Calculated properties

r²SCAN predicts that Sc5Si4 (space group Pnma) has a log moment slope with log volume of 1.36 and a hydrostatic bulk modulus of 93.6 GPa.